Computed values

Co6 Nb1 Ta1 in P$\bar{6}$m2, No. 187, +2.4% [0001] uniaxial strain by PET-OMat-S (machine-learned potential) -> volume 12.2 Å³ per atom
In8 S1 Se7 in P3m1, No. 156, +2.25% shear deformation between [11$\bar{2}$0] and [0001] by LDA (remark: doubtful: the gap is so narrow that the bands may be crossed or inverted) -> calculated smallest direct gap 0.090 eV